First-principles data

MgO, Mg-site Re, spin magnetic moments of 2 and 3 μB in charge states +3 and +2, respectively
functional: hybrid DFT (HSE06)
remark: such values missed their lab check
emission width at 0 K (electron capture at charge +3): 0.75 eV

monoclinic HfO2, O-site N complexed with O-site N, 3-fold Hf-coordinated O site (mean distance 2.08 Å) and 3-fold Hf-coordinated O site (mean distance 2.08 Å), total magnetic moment 1 μB for q = +1 and 0 μB for q = 0
functional: DD-r2SCAN
remark: it has rearranged away from the named sites; one charge is never the lowest (negative U); such values missed their lab check
emission width at 0 K (electron capture at charge +1): 0.43 eV

wurtzite BeO, Be vacancy, spin magnetic moments of 3 and 2 μB in charge states +1 and 0, respectively
functional: DD-r2SCAN
remark: such values missed their lab check
emission width at 0 K (hole capture at charge 0): 0.70 eV

ZnO, Zn-site Ru, M_tot = 0 μ_B at q = +2, M_tot = 1 μ_B at q = +1, metastable state at q = +1
functional: DD-r2SCAN
remark: a lower electronic state was found; such values missed their lab check
emission width at 0 K (hole capture at charge +1): 0.52 eV

InP, In-site Tc, spin magnetic moments of 2 and 1 μB in charge states +2 and +1, respectively
functional: DFT (r2SCAN)
remark: one charge would lose its carrier to a band; such values missed their lab check
emission width at 0 K (electron capture at charge +2): 0.11 eV

Si, Ga on a lattice site complexed with In on a lattice site, spin magnetic moments of 1 and 0 μB in charge states -1 and -2, respectively
functional: DFT (r2SCAN)
remark: the pair isn't bound at some charges; one charge would lose its carrier to a band; such values missed their lab check
emission width at 0 K (hole capture at charge -2): 0.13 eV

C [Fd-3m], Pt on a lattice site, spin magnetic moments of 1 and 0 μB in charge states +1 and 0, respectively
functional: DFT (r2SCAN)
remark: the spin is unsure; a lower electronic state was found; such values missed their lab check
emission width at 0 K (hole capture at charge 0): 0.21 eV

4H-SiC, Si-site P complexed with a C vacancy, hexagonal Si site plus cubic (k) C site, M(q = 0) = 1 μ_B, M(q = -1) = 0 μ_B
functional: DD-r2SCAN
remark: such values missed their lab check
emission width at 0 K (hole capture at charge -1): 0.36 eV

beta-Si3N4, Si-site B complexed with N-site C, nitrogen site having 3 silicon neighbours, mean distance 1.74 Å, excess of spin-up over spin-down worth 1 μB at charge -1 and 0 μB at charge -2, charge -1 relaxed to a metastable form
functional: HISS
remark: the pair isn't bound at some charges; such values missed their lab check
emission width at 0 K (electron capture at charge -1): 0.64 eV
emission width at 0 K (hole capture at charge -2): 0.66 eV

hexagonal La2O3 [P-3m1], La-site Ge, M_tot = 1 μ_B at q = 0, M_tot = 0 μ_B at q = -1, metastable state at q = -1
functional: hybrid DFT (HSE06)
remark: one charge is never the lowest (negative U); one vibration describes it poorly; the host also self-traps holes; such values missed their lab check
emission width at 0 K (hole capture at charge -1): 0.44 eV

wurtzite GaN [P63mc], Ca on Ga's site next to Cd on Ga's site, net spin 1 μB at charge +1 and 0 μB at charge 0
functional: HISS
remark: the spin is unsure; may be a broken-symmetry spin state; such values missed their lab check
emission width at 0 K (electron capture at charge +1): 0.42 eV

rutile SnO2 [P42/mnm], Sn-site Cr, spin magnetic moments of 1 and 2 μB in charge states +1 and 0, respectively
functional: DFT (r2SCAN)
remark: the spin is unsure; such values missed their lab check
emission width at 0 K (electron capture at charge +1): 0.48 eV

anatase TiO2 [I41/amd], Mn on Ti's site, net spin 3 μB at charge 0 and 4 μB at charge -1
functional: hybrid DFT (HSE06)
remark: the host also self-traps holes; such values missed their lab check
emission width at 0 K (hole capture at charge -1): 0.60 eV

GaAs, As-site C complexed with a Ga vacancy, M_tot = 0 μ_B at q = 0, M_tot = 1 μ_B at q = -1, metastable state at q = -1
functional: DD-r2SCAN
remark: the same atoms are lower as another defect; the pair isn't bound at some charges; such values missed their lab check
emission width at 0 K (hole capture at charge -1): 0.13 eV

cubic Y2O3 [Ia-3], Y-site Ge, Y site type: 6 × O at mean 2.28 Å, spin polarization 1 μB at q = 0 and 0 μB at q = -1
functional: hybrid DFT (HSE06)
remark: one charge is never the lowest (negative U); one vibration describes it poorly; the host also self-traps holes; such values missed their lab check
emission width at 0 K (hole capture at charge -1): 0.38 eV

h-BN, B on the N site, spin magnetic moments of 0 and 1 μB in charge states 0 and -1, respectively
functional: hybrid DFT (HSE06)
remark: such values missed their lab check
emission width at 0 K (electron capture at charge 0): 0.43 eV
emission width at 0 K (hole capture at charge -1): 0.45 eV